adsorbed PCl3 on a bare monoclinic ZrO2 (-111) surface, 0.75 intact molecules per nm²; rev-vdW-DF2//r2SCAN+rVV10 (remark: not checked against measurements; at best metastable, as a reacted form is lower in r2SCAN+rVV10); ΔE_ads (negative means binding) -0.86 eV
substitutional Zn on the Ga site in freestanding GaS monolayer; rev-vdW-DF2; stable charge state at midgap Fermi level -1 e
Σ3 (111)[1-10] symmetric tilt grain boundary of CsCl-structured NiAl with substitutional P on Al sites, 1.76 solutes per nm² of boundary; r2SCAN + Landauer transport (remark: this method missed its lab check on pure metals' clean boundaries; may not be converged); additional specific resistance due to the solute 0.092 fΩ m²; resistance–area product (RA) 0.791 fΩ m²; average electron reflection coefficient 46.1 %; area-normalized Landauer conductance 0.5826 ×10¹⁵ S/m²
Si(110) surface with each topmost Si atom bonded to one H atom, etch step (*Si)(*SiH)2SiH + CF3(g) → (*Si)(*SiH)2Si• + CHF3(g) (CF3• taking H), cell area 1.25 nm²; r2SCAN+rVV10 (remark: so low a frequency is only rough); lower bound on the magnitude of the TS imaginary frequency 170 cm-1
gas-phase RuBr(CO)4 fragmentation yielding RuBr(CO)3 and CO; ωB97M-V//ωB97X-D3(BJ) (remark: not checked against measurements); D_0 0.92 eV
reaction Ir(EtCp)(cod)* → Ir(cyclo[C(CHCH3)CHCHCHCH])(cod)* + H* on Ir(111) precovered with 7.4 O per nm², 1.61 nm² cell, cod: 1,5-cyclooctadiene; optB88-vdW//rev-vdW-DF2 (remark: the same calculation in rev-vdW-DF2 missed its lab check on clean surfaces' barriers; includes a transfer of charge that depends on the cell, and is probably overstated); E_TS − E_IS, with the adsorbed reactant as initial state 1.32 eV
h-BN [P63/mmc], Se on N's site; r2SCAN+rVV10 with HSE06 band edges (remark: the host's gap may be too narrow; this method missed its lab check); donor level (+/0) above E_v 3.77 eV; donor level (+/0) below E_c 1.74 eV; acceptor level (0/-) above E_v 4.29 eV; acceptor level (0/-) below E_c 1.22 eV
the gas-phase dissociative ionization e⁻ + MnCp(OH) → Mn(OH)⁺ + Cp + 2 e⁻; ωB97M-V//ωB97X-D3(BJ) (remark: not checked against measurements); reaction threshold energy from thermochemistry at 0 K 10.70 eV
reaction Ru(PhEt)(chd)* + O* → Ru(chd)* + cyclo[C(CH2CH3)(O)CHCHCHCHCH]* on Ru(0001), PhEt: ethylbenzene, chd: 1,3-cyclohexadiene; r2SCAN+rVV10//rev-vdW-DF2 (remark: this method puts whole depositions too far uphill); energy change of the surface reaction, each species adsorbed on its own -1.09 eV
Hf0.5Zr0.5O2 in the polar orthorhombic (Pca2₁) phase with anion-site N (3.12%) and compensating vacancies on 1.56% of the O sites, film orientation (001), +2% biaxial strain, Hf16Zr16O61N2 simulation cell, one quasi-random structure; r2SCAN+rVV10; effective coordination number of nitrogen 3.8; d_mean(N), bond length 2.143 angstrom
wurtzite ZnO, Hf at an interstitial site, in the energetically most favorable arrangement on its migration route; r2SCAN (remark: not checked against measurements); lowest of the three principal elastic dipole components, charge +4, Fermi level pinned to the VBM (positive = lattice dilation) 22.5 eV; median eigenvalue of P_ij for q = +4 and E_F = E_v (positive = lattice expansion) 31.7 eV; elastic dipole tensor, max. principal value (q = +4, E_F at VBM, > 0 for expansion) 33.9 eV
gaseous HCOCl⁻, doublet, in loosely held pieces, anion of: formyl chloride; ωB97X-D3(BJ); R_C–O 1.184 angstrom; R_C–H 1.148 angstrom; R_C–Cl 3.279 angstrom
bare (110) face of tungsten, bis(ethylbenzene)molybdenum adsorbed on a full inhibitor layer of pyridine (bound by pyridine → C5H4N* + ½ H2; 4.7 per nm²), less one molecule per cell,, 10 Pa gas pressure, 1.48 nm² cell; transition-state theory on rev-vdW-DF2//r2SCAN+rVV10 (remark: not checked against measurements; a structure isn't fully relaxed; with estimated vibrations); log10(θ) at adsorption-desorption equilibrium for the intact molecule, 250 °C, reactions ignored -4.3
gaseous GeMe3(dmae), name: (2-dimethylaminoethoxy)trimethylgermane; ωB97M-V//ωB97X-D3(BJ); change in cation energy upon geometry optimization from the neutral structure -1.07 eV
bixbyite In2O3, Si atom occupying an In lattice site neighboring interstitial O, q = -1, 6-fold coordinated In site, host In–O bond lengths 2.13–2.23 Å; r2SCAN; q_Bader(O) for one atom 0.8 Å from the defect center -1.47 e; q_Bader(O) for one atom 1.9 Å from the defect center -1.50 e; O Bader charge (mean of 2 atoms, 2.0 Å from defect centre) -1.50 e; q_Bader(In) for one atom 2.6 Å from the defect center 1.95 e; In Bader charge (mean of 2 atoms, 2.7 Å from defect centre) 1.94 e; q_Bader(O) for one atom 3.0 Å from the defect center -1.28 e
bare TiN(100) vs. amorphous SiO2 (4.1 OH nm⁻²), initial uptake of tricarbonyl(1,3-cyclohexadiene)ruthenium with no inhibitor, p_precursor = 10 Pa; transition-state theory on rev-vdW-DF2//r2SCAN+rVV10 (no better than guessing on published processes) (remark: this method missed its lab check on sticking probabilities; first steps on ideal surfaces, not a film's selectivity; one patch of a glass that a learned potential made; the limits are for a further step that takes 1 s or no time; the slab has a lower form; this approach missed its lab check on selectivity; uptake on SiO2 may be too low; uptake on TiN(100) may be too high); lower-bound log₁₀ uptake-rate ratio, TiN(100)/SiO2, at 150 °C -1.4; lower-bound log₁₀ uptake-rate ratio, TiN(100)/SiO2, at 250 °C -1.1; lower-bound log₁₀ uptake-rate ratio, TiN(100)/SiO2, at 350 °C -1.0; upper limit of log10 of the uptake rate on TiN(100) over that on SiO2 at 150 °C 12.9; upper limit of log10 of the uptake rate on TiN(100) over that on SiO2 at 250 °C 12.1; upper limit of log10 of the uptake rate on TiN(100) over that on SiO2 at 350 °C 9.7